First-principles data

clean Ru(0001), surface Ru atom (bonded to 9 Ru, and to C and Hf of the adsorbate; 0.1 Å above the adsorbate-free surface's top heavy atom; one of 2 alike) beside intact adsorbed Hf(MeCp)2Me(OMe), adsorbed at an areal density of 0.63/nm² by PBEsol ΔSCF on r²SCAN+rVV10 geometries (remark: its lab check passed, but had no case like this; partly dissociated, with a bond stretched by over 18%; at best metastable, as a reacted form is lower) → Ru 3d5/2 BE (vs. E$_{F}$, one-point calibration to experiment) 279.75 eV, Ru 3d5/2 BE shift from the substrate signal -0.24 eV